Computed values

thallium fluoride (100) (Pbcm) on top of gallium nitride (110) (F-43m) by r²SCAN+rVV10 with HSE06 band edges => valence band offset Ev(film) − Ev(substrate) -0.48 eV, conduction band offset Ec(film) − Ec(substrate) 0.01 eV
silicon(110) (Fd-3m) on top of zinc tin phosphide (110) (I-42d) by HSE06 (remark: not checked against measurements) => valence band offset Ev(film) − Ev(substrate) 0.07 eV, conduction band offset Ec(film) − Ec(substrate) -0.53 eV